First-principles data

formula  symmetry  method  CBM effective mass [m_e]
ordered CaZnS1.25Se0.75  No. 156  SCAN+rVV10  0.27